Simulation summary

Ba:HfO2 in the non-polar Pbcn phase, with Ba on 3.12% of cation sites and compensating V_O on 1.56% of O sites, clamped to the polar phase's (001) plane at -1% biaxial strain, in its own lowest orientation, one quasi-random Hf31BaO63 cell by HSE06 on r²SCAN+rVV10 geometries (remark: not checked against measurements) → energy referenced to the polar Pca21 film -5.3 meV per formula unit
pseudomorphic Au on bare TaC(100), 1 monolayer by r²SCAN+rVV10 → work function 4.62 eV, min. distance, first deposited layer to substrate tantalum atoms 2.70 Å, QTAIM (Bader) charge per atom of the first layer -0.25 e, abs(ms) per atom in the topmost layer, Hirshfeld partitioning 0.00 Bohr magnetons, d-band center of the top layer relative to the Fermi level -3.07 eV
cleavage of the NiI–I bond in gas-phase NiI2 by PBE0-D3(BJ)//ωB97X-D3(BJ) (remark: not checked against measurements) → bond dissociation energy (BDE) at 0 K 2.55 eV
reaction Ir(EtCp)(cod)* → Ir(cyclo[CH2CH2CHCHCH2CHCHCH])(EtCp)* + H* on Al/Ir-terminated IrAl(110) precovered with 4.5 Al per nm², 1.79 nm² cell, cod: 1,5-cyclooctadiene by rev-vdW-DF2 (remark: this method missed its lab check on clean surfaces' barriers; it binds differently on the clean surface) → TS energy shift, covered minus clean surface, gas-referenced -1.43 eV
Si-I, W_i, in the lowest form on its migration path by r2SCAN (remark: this method missed its lab check) → defect relaxation volume for q = 0 2.4 Å³
gaseous AlMe2(CH2SiMe3), name: dimethyl(trimethylsilylmethyl)aluminium by B2GP-PLYP-D3(BJ)//ωB97X-D3(BJ) (remark: not checked against measurements; the ion is at best metastable) → adiabatic electron affinity Eea 0.02 eV, VDE of the anion 0.73 eV
O₂Si-back-bonded Si dangling bond near the SiO2/Si(110) interface, 1.4 Å into the amorphous SiO2 from interface 1, total charge +1, reaction: Si-H → bare Si + H in a nearby bond by r2SCAN (remark: one path at one site in one model; the same calculation in HSE06 missed its lab check) → energy of the transition state relative to the final state 0.51 eV
cleavage of the Mg(NH2)–H bond in gas-phase MgH(NH2) by PBE0-D3(BJ)//ωB97X-D3(BJ) (remark: not checked against measurements) → bond dissociation energy (BDE) at 0 K 2.80 eV